When a defect pair of a Mg atom occupying a Si lattice site and a B atom occupying a C lattice site (Mg_Si–B_C) in 4H-SiC (P6₃mc, no. 186) (4H polytype, charge 0, spin 1/2, on the hexagonal site of Si and the quasi-cubic site of C, about C1 symmetry, nucleus: Mg with 3 C at 2.05 to 2.15 Å and 1 B at 2.29 Å, part of the defect, 2.15 Å from the atom with the most spin) is calculated with HSE06 (remark: this charge is never the stable one), the ²⁵Mg quadrupolar coupling constant CQ is -22.0 MHz, the η_EFG is 0.85, the net spin within the atom's Voronoi cell is 0.041 electrons, the atomic s spin population ρs (PAW sphere) is -0.005 electrons, the local p-channel spin population (PAW-sphere projection) is 0.016 electrons and the integrated d spin density inside the atomic PAW sphere is 0.007 electrons.

When a defect pair of a Li atom occupying a Mg lattice site and a Ga atom occupying a Mg lattice site (Li_Mg–Ga_Mg) in MgO (charge -1, spin 1/2, about C2v symmetry, nucleus: Mg with 6 O at 2.07 to 2.14 Å, 4.09 Å from the atom with the most spin, mean of 2 alike) is calculated with r²SCAN on HSE06 geometries (remark: this charge is never the stable one), the ²⁵Mg quadrupolar coupling constant CQ is -0.94 MHz and the net spin within the atom's Voronoi cell is 0.009 electrons.